First-principles data

Crystal & Symmetry & System & Method & Remark & Result \\
\hline
Ti2SnS6 & P-31m & - & r2SCAN+D3(BJ) & - & volume 20.5 Å³/atom \\
Y$_2$InAlN$_4$ & Pm, no. 6 & - & DFT-HSE06 & - & computed widest gap near the Fermi level 2.039 eV; computed gap between filled and empty levels 2.039 eV \\
V$_4$InAlC$_2$(11-20) slab & P-6m2, no. 187 & slab thickness = 7.3 Å & HSEsol & doubtful: it includes the strain energy of another functional's geometry & surface energy 2.81 J/m2 \\
TeSe2 & - & sheet & DFT-HSE06 & - & electron affinity 5.07 eV \\
HfCu$_4$Al & F-43m, no. 216 & neutral Hf on the Cu site (HfCu), cell size N$_{atoms}$ = 48 & DFT-HSE06 & - & density of states within about 0.4 eV of the Fermi level 0.364 states/eV per atom \\
CaCdPH(11-20) slab & P6$_3$mc, no. 186 & slab thickness = 10.5 Å & r2SCAN+D3(BJ)-ATM & - & computed smallest direct gap 1.744 eV \\
Sr$_4$CaAl$_9$ & R-3m, no. 166 & neutral Ca on the Sr site (CaSr) (14-fold site), 28-site supercell, all Δμ = 0 relative to the elemental phases & DFT-r2SCAN & - & defect formation energy -0.04 eV \\
Ca2Rh3Ni & R-3m & neutral C interstitial, 24-atom cell & DFT-PBEsol & - & density of states within about 0.4 eV of the Fermi level 0.713 states/eV per atom \\
NbMoN(11-20) slab & P3m1, no. 156 & slab thickness = 7.7 Å & DFT-r2SCAN & - & density of states within about 0.2 eV of the Fermi level 0.656 states/eV per atom \\
BaNiZnAs$_2$ & I-4m2, no. 119 & - & SevenNet-l3i5 (machine-learned potential) & - & energy of formation -0.60 eV/atom \\
LaPd4Ga & Cmmm & - & HSE12s & - & density of states within about 0.4 eV of the Fermi level 0.291 states/eV per atom; shear modulus (Hill average) 41.72 GPa; Young's modulus (Hill average) 112.7 GPa; Poisson's ratio (Hill average) 0.350 \\
Chevrel phase CeMo$_6$Se$_8$ & R-3, no. 148 & - & PBE0 & - & computed widest gap near the Fermi level 1.120 eV; computed gap between filled and empty levels 1.120 eV \\